DFT results

We ran GGA-PBEsol on the (010) facet of orthorhombic MgGeN2 [Pna2_1, No. 33] (10.0 Å thick) and found that its mean NN distance is 1.879 Å, its slab thickness d between the centres of the outermost atoms is 8.574 Å and its minimum interatomic distance is 1.747 Å.
When the (100) facet of FeYAsS [P4/nmm, No. 129] (6.7 Å thick) is calculated with GGA-PBE, the surface energy is 0.5 J m-2.
When the (110) facet of WMoN [Imma, No. 74] (6.0 Å thick) is calculated with r²SCAN, the surface energy is 2.9 J m-2.
When the (0001) facet of TiC [P6_3/mmc, No. 194] (4.3 Å thick) is calculated with PET-OMAD-S (machine-learned potential), the surface energy is 1.8 J m-2. Experiment gives TiC (Fm-3m) a mean surface energy of 1.19 J/m² (polycrystal).
We ran GGA-PBE on a neutral Sb-on-Ga antisite in zinc-blende GaSb [F-43m] (32-atom cell) and found that its average outward displacement of the defect's nearest neighbors is 0.232 Å and its greatest distance moved by any host atom is 0.232 Å.
When the (001) surface of ZrTa2C3 [Immm] (19.3 Å film) is calculated with vdW-DF-cx, the DOS within ~0.2 eV of E_F is 0.304 states/eV per atom.
When InGaAlP3 [Imm2, No. 44] is calculated with GGA-PBE, the cell length a is 3.990 Å, the b-axis lattice constant is 3.996 Å, the unit-cell edge length c is 17.00 Å, the ρ is 3.730 g/cm³, the mean NN distance is 2.422 Å and the minimum interatomic distance is 2.391 Å.
We ran r²SCAN on Ru2Rh [Cmcm, No. 63] and found that its DOS within ~0.2 eV of E_F is 0.793 states/eV per atom.